r2SCAN+U run on NaGd15Ti15PO48 (space group P1) finished: shear elastic modulus = 74 GPa, modulus of elasticity in tension = 193 GPa
r2SCAN+rVV10 run on Rb2PbBr4 (space group Pbam) finished: shear elastic modulus = 7 GPa, modulus of elasticity in tension = 19 GPa
r2SCAN run on Mo₈Si₁₅Sb (space group P4mm, No. 99) finished: shear elastic modulus = 178 GPa, modulus of elasticity in tension = 417 GPa
r2SCAN+rVV10 run on LiZnAlS3 (space group Cmc21) finished: shear elastic modulus = 25 GPa, modulus of elasticity in tension = 66 GPa